When TlLa₂CuW₄O₁₆ [P1] is calculated with HSE, the theoretical E_gap is 3.2 eV. When HoVO3 [Pnma] is calculated with r2SCAN+U, the shear elastic modulus is 91 GPa and the E is 238 GPa. We ran r²SCAN on Ho2Pd2Pb [P4/mbm] (remark: 4f moments left out) and found that its total magnetic moment per atom is 0.0 μ_B/atom. We ran r2SCAN+rVV10 on La₃Si₆N₁₁ [P4bm] and found that its crystallographic density D_x is 4.90 g/cc, its energy relative to competing phases is -26 meV atom⁻¹ and its cohesive energy is 6.31 eV per atom. We ran r²SCAN on PrAsO [Imm2] and found that its shear elastic modulus is 35 GPa and its E is 92 GPa. When K₂SrNb₆Cl₁₈ [R3̄] is calculated with HSE, the theoretical E_gap is 1.6 eV. We ran r²SCAN on Zn₃In₂F₈ [R3̄m] and found that its total magnetic moment per atom is 0.0 μ_B/atom. When Pb₂Mn₃O₈ [R3̄m] is calculated with r2SCAN+rVV10, the formation energy is -1.8 eV per atom.